Simulation summary

Within rev-vdW-DF2, an adlayer of acac on Si-terminated NiSi2(111) (1.15 nm² cell, acac: acetylacetonate) is found to have a surface work function at 3.5 adsorbates/nm² of 3.64 eV, a mean atoms-in-molecules (Bader) net charge per adsorbate at 3.5 per square nanometre of -0.93 e, a surface work function at 4.3 adsorbates/nm² of 3.24 eV, a mean atoms-in-molecules (Bader) net charge per adsorbate at 4.3 per square nanometre of -0.93 e, a surface work function at 5.2 adsorbates/nm² of 4.40 eV and a mean atoms-in-molecules (Bader) net charge per adsorbate at 5.2 per square nanometre of -0.87 e.
A free-standing (100) slab, 1.04 nm thick, of RuAl (ruthenium aluminide) (No. 221) (7 atomic planes thick, aluminum outermost on each side) was studied in r2SCAN meta-GGA (remark: this method missed its lab check on elements' work functions), where its work function equals 3.20 eV.
a molybdenum film strained to the in-plane lattice constant of monolayer MoS2 (θ = 1 ML) was studied in r²SCAN+rVV10, where its work function equals 4.41 eV, its min. distance, first deposited layer to substrate sulfur atoms equals 2.31 angstrom, its mean Bader charge per first-layer atom equals 0.55 e, its layer-resolved Hirshfeld spin moment per atom of the top layer, absolute value equals 0.00 Bohr magnetons and its E_d − E_F of the surface layer equals -0.40 eV.
initially bare Ni(100), after adsorbing 12.5 S per nm² (0.96 nm² cell) was studied in RPBE//r²SCAN+rVV10 (remark: a rebuilt layer, which a real surface needn't reach; its electronic state is in doubt; r2SCAN+rVV10 missed its lab check on level shifts; this coverage is unstable against its neighbours, or a lower structure was missed), where its work function equals 5.13 eV and its change in surface work function compared with the surface before modification equals 0.35 eV.
Within rev-vdW-DF2, a layer of adsorbed C5H7O2 on a Rh(111) slab (1.57 nm² cell, acac: acetylacetonate) is found to have a surface work function at 2.5 adsorbates/nm² of 4.24 eV, a mean atoms-in-molecules (Bader) net charge per adsorbate at 2.5 per square nanometre of -0.76 e, a surface work function at 3.2 adsorbates/nm² of 3.28 eV, a mean atoms-in-molecules (Bader) net charge per adsorbate at 3.2 per square nanometre of -0.51 e, a surface work function at 4.5 adsorbates/nm² of 3.55 eV and a mean atoms-in-molecules (Bader) net charge per adsorbate at 4.5 per square nanometre of -0.47 e.
A free-standing (100) slab, 1.1 nm thick, of Mo (molybdenum) (No. 229) (7 layers of atoms, upper face decorated with ordered hydrogen adatoms at an areal density of 10.1 nm⁻²) was studied in r2SCAN meta-GGA (remark: this method missed its lab check on elements' work functions), where its (Φ_top + Φ_bottom)/2 equals 4.23 eV.
Within r2SCAN meta-GGA, a free-standing (100) slab, 2.93 nm thick, of PtAl (No. 198) (24 atomic layers thick, both Al/Pt surface layers 0.92 Å above the subsurface Al/Pt layer as cut) (remark: this method missed its lab check on elements' work functions) is found to have a work function of 4.52 eV.
an adlayer of acac on Al/Sc-terminated Al3Sc(111) (1.16 nm² cell, acac: acetylacetonate) was studied in rev-vdW-DF2 (remark: the surface itself rearranges; at best metastable in rev-vdW-DF2; a forced packing, past saturation), where its surface work function at 4.3 adsorbates/nm² equals 2.54 eV and its mean atoms-in-molecules (Bader) net charge per adsorbate at 4.3 per square nanometre equals -1.69 e.
a layer of adsorbed C5H5 on a Pt(111) slab (periodic surface cell of 1.69 square nanometres) was studied in rev-vdW-DF2 (remark: a forced packing, past saturation), where its surface work function at 4.7 adsorbates/nm² equals 3.96 eV and its mean atoms-in-molecules (Bader) net charge per adsorbate at 4.7 per square nanometre equals -0.09 e.
Within r²SCAN+rVV10, a pseudomorphically strained Pd thin film on an adsorbate-free TaC(100) substrate (θ = 2 ML) is found to have a work function of 5.12 eV, a min. distance, first deposited layer to substrate carbon atoms of 2.01 angstrom, a mean Bader charge per first-layer atom of -0.16 e, a layer-resolved Hirshfeld spin moment per atom of the top layer, absolute value of 0.00 Bohr magnetons and an E_d − E_F of the surface layer of -1.33 eV.
Within r²SCAN+rVV10, one Ir atom on free-standing graphene with a Stone-Wales defect (where it lands, in a periodic sheet of 72 atoms) (remark: the atom heals the defect) is found to have a work function on the side with the atom of 4.34 eV.
Within rev-vdW-DF2, an adlayer of iPr-dad on Al/Ni-terminated NiAl(110) (1.64 nm² cell, iPr-dad: 1,4-diisopropyl-1,4-diazabutadiene) is found to have a surface work function at 2.4 adsorbates/nm² of 2.92 eV and a mean atoms-in-molecules (Bader) net charge per adsorbate at 2.4 per square nanometre of -1.53 e.
A full inhibitor layer of trimethoxy(propyl)silane (bound by Si(nPr)(OMe)3 → SiC6H15O3* + ½ H2) on clean Cu(111) (inhibitor coverage 2.0 nm⁻² (molecules), 1.48 nm² cell) was studied in r²SCAN+rVV10 (remark: the full layer is bonded otherwise than a lone molecule; the full layer is unfavourable at 200 °C and 100 Pa; this layer may not form), where its work function equals 3.24 eV.
an adlayer of atomic Si on Ru/Si-terminated CsCl-type RuSi(110) (periodic surface cell of 0.97 square nanometres) was studied in rev-vdW-DF2, where its surface work function at 1.0 adsorbates/nm² equals 5.01 eV, its mean atoms-in-molecules (Bader) net charge per adsorbate at 1.0 per square nanometre equals 0.52 e, its surface work function at 10.3 adsorbates/nm² equals 4.78 eV, its mean atoms-in-molecules (Bader) net charge per adsorbate at 10.3 per square nanometre equals 0.14 e, its surface work function at 12.3 adsorbates/nm² equals 4.50 eV and its mean atoms-in-molecules (Bader) net charge per adsorbate at 12.3 per square nanometre equals 0.10 e.
Within PBEsol on rescaled r²SCAN geometries, a free-standing (110) slab, 0.63 nm thick, of RhAl (rhodium aluminide) (No. 221) (3 monolayers) (remark: this method missed its lab check on elements' work functions) is found to have a work function of 4.86 eV.
the C6H6* adlayer on C49-TiSi2(021) (Si termination, a < c < b) (periodic surface cell of 1.9 square nanometres) was studied in rev-vdW-DF2, where its surface work function at 0.5 adsorbates/nm² equals 4.73 eV, its mean atoms-in-molecules (Bader) net charge per adsorbate at 0.5 per square nanometre equals 0.03 e, its surface work function at 1.1 adsorbates/nm² equals 4.59 eV, its mean atoms-in-molecules (Bader) net charge per adsorbate at 1.1 per square nanometre equals 0.02 e, its surface work function at 1.6 adsorbates/nm² equals 4.54 eV and its mean atoms-in-molecules (Bader) net charge per adsorbate at 1.6 per square nanometre equals 0.00 e.
A free-standing 1.22 nm thick (11-20) film of Ru (P63/mmc) (9 atomic layers) was studied in r2SCAN meta-GGA (remark: this method missed its lab check on elements' work functions; magnetic here, unlike the bulk, perhaps spuriously), where its work function equals 4.32 eV.
Within RPBE on rescaled r²SCAN geometries, a free-standing 0.44 nm diameter [0001] nanowire of TaN (P-6m2) (4 atoms per repeat, as Ta2N2) (remark: this method missed its lab check on elements' work functions) is found to have a work function of 4.54 eV.
Within rev-vdW-DF2, atomic Co adlayer on Al/Co-terminated CoAl(110) (periodic surface cell of 0.91 square nanometres) (remark: at best metastable in rev-vdW-DF2) is found to have a surface work function at 19.7 adsorbates/nm² of 5.35 eV and a mean atoms-in-molecules (Bader) net charge per adsorbate at 19.7 per square nanometre of -0.23 e.
Br-covered Al(110) at a coverage of 2.2 Br atoms/nm², starting from the clean surface (in-plane supercell area: 0.90 nm2) was studied in RPBE//r²SCAN+rVV10 (remark: r2SCAN+rVV10 missed its lab check on level shifts), where its work function equals 4.87 eV and its change in surface work function compared with the surface before modification equals 0.85 eV.
epitaxial Os strained to the in-plane lattice of Rh(100) (θ = 2 ML) was studied in r²SCAN+rVV10, where its work function equals 5.24 eV, its min. distance, first deposited layer to substrate rhodium atoms equals 2.71 angstrom, its mean Bader charge per first-layer atom equals 0.14 e, its layer-resolved Hirshfeld spin moment per atom of the top layer, absolute value equals 0.00 Bohr magnetons and its E_d − E_F of the surface layer equals -1.65 eV.
Within rev-vdW-DF2, an adlayer of atomic Si on Si-terminated PtSi(011) (axes b < a < c) (1.58 nm² cell) is found to have a surface work function at 0.6 adsorbates/nm² of 4.96 eV, a mean atoms-in-molecules (Bader) net charge per adsorbate at 0.6 per square nanometre of 0.37 e, a surface work function at 10.1 adsorbates/nm² of 4.59 eV, a mean atoms-in-molecules (Bader) net charge per adsorbate at 10.1 per square nanometre of 0.19 e, a surface work function at 12.7 adsorbates/nm² of 4.71 eV and a mean atoms-in-molecules (Bader) net charge per adsorbate at 12.7 per square nanometre of 0.14 e.
Within rev-vdW-DF2, atomic H adlayer on Hf/N-terminated HfN(100) (periodic surface cell of 1.03 square nanometres) (remark: the program warned about an electronic state) is found to have a surface work function at 1.0 adsorbates/nm² of 3.29 eV, a mean atoms-in-molecules (Bader) net charge per adsorbate at 1.0 per square nanometre of -0.60 e, a surface work function at 3.9 adsorbates/nm² of 4.91 eV, a mean atoms-in-molecules (Bader) net charge per adsorbate at 3.9 per square nanometre of -0.56 e, a surface work function at 9.7 adsorbates/nm² of 4.67 eV and a mean atoms-in-molecules (Bader) net charge per adsorbate at 9.7 per square nanometre of -0.51 e.
Within r²SCAN+rVV10, epitaxial Al strained to the in-plane lattice of Re(0001) (θ = 3 ML) is found to have a work function of 3.91 eV, a min. distance, first deposited layer to substrate rhenium atoms of 2.69 angstrom and a layer-resolved Hirshfeld spin moment per atom of the top layer, absolute value of 0.00 Bohr magnetons.
Within r²SCAN+rVV10, one Cr atom on free-standing graphene with a single C vacancy (where it lands, in a periodic sheet of 71 atoms) is found to have a work function on the side with the atom of 3.78 eV.
Within r²SCAN+rVV10, epitaxial Hf strained to the in-plane lattice of Mg(0001) (θ = 1 ML) is found to have a work function of 4.44 eV, a min. distance, first deposited layer to substrate magnesium atoms of 3.14 angstrom, a layer-resolved Hirshfeld spin moment per atom of the top layer, absolute value of 0.88 Bohr magnetons and an E_d − E_F of the surface layer of 1.44 eV.
Within rev-vdW-DF2, a layer of C(ads) on (Mo,N)-terminated β-Mo2N(001) (periodic surface cell of 1.08 square nanometres) is found to have a surface work function at 0.9 adsorbates/nm² of 4.22 eV, a mean atoms-in-molecules (Bader) net charge per adsorbate at 0.9 per square nanometre of -1.26 e, a surface work function at 3.7 adsorbates/nm² of 4.40 eV, a mean atoms-in-molecules (Bader) net charge per adsorbate at 3.7 per square nanometre of -1.29 e, a surface work function at 5.6 adsorbates/nm² of 4.41 eV and a mean atoms-in-molecules (Bader) net charge per adsorbate at 5.6 per square nanometre of -1.37 e.
an adsorbate layer of NO on Mo5Si3(110) with Si termination (periodic surface cell of 1.01 square nanometres) was studied in rev-vdW-DF2 (remark: at best metastable in rev-vdW-DF2; lies above a mixture of thinner and denser layers in rev-vdW-DF2), where its surface work function at 8.0 adsorbates/nm² equals 6.29 eV and its mean atoms-in-molecules (Bader) net charge per adsorbate at 8.0 per square nanometre equals -1.10 e.
OH adlayer on the Si-terminated MoSi2(112) surface (tetragonal phase) (periodic surface cell of 1.24 square nanometres) was studied in rev-vdW-DF2 (remark: the surface itself rearranges; at best metastable in rev-vdW-DF2), where its surface work function at 14.5 adsorbates/nm² equals 4.25 eV, its mean atoms-in-molecules (Bader) net charge per adsorbate at 14.5 per square nanometre equals -0.81 e, its surface work function at 19.4 adsorbates/nm² equals 3.88 eV and its mean atoms-in-molecules (Bader) net charge per adsorbate at 19.4 per square nanometre equals -0.81 e.
An unsupported nanowire of diameter 0.49 nm with its axis along [100], made of NbP (niobium phosphide) (No. 109) (wire stoichiometry Nb2P2, 4 atoms in the 1D unit cell) was studied in RPBE on rescaled r²SCAN geometries (remark: this method missed its lab check on elements' work functions; counted from a Fermi level inside its gap), where its work function equals 3.99 eV.
Within r²SCAN+rVV10, epitaxial W strained to the in-plane lattice of Pd(100) (θ = 2 ML) (remark: the slab's magnetism may be an artefact) is found to have a work function of 4.91 eV, a min. distance, first deposited layer to substrate palladium atoms of 2.69 angstrom, a mean Bader charge per first-layer atom of 0.49 e, a layer-resolved Hirshfeld spin moment per atom of the top layer, absolute value of 0.00 Bohr magnetons and an E_d − E_F of the surface layer of -0.01 eV.
Within rev-vdW-DF2, atomic I adlayer on Al-terminated Al3Ti(110) (periodic surface cell of 1.4 square nanometres) is found to have a surface work function at 5.7 adsorbates/nm² of 4.88 eV, a mean atoms-in-molecules (Bader) net charge per adsorbate at 5.7 per square nanometre of -0.65 e, a surface work function at 6.4 adsorbates/nm² of 5.03 eV and a mean atoms-in-molecules (Bader) net charge per adsorbate at 6.4 per square nanometre of -0.63 e.